{"formula": "anti-CdCl2-type Y2C", "case": "+1.6% biaxial strain in the (0001) plane", "xc": "BEEF-vdW", "remark": "without LO-TO splitting", "highest zone-center phonon frequency [cm-1]": 360}
{"formula": "CaPN", "sg": "P21/m", "xc": "DFT-LDA", "remark": "without LO-TO splitting", "highest zone-center phonon frequency [cm-1]": 952}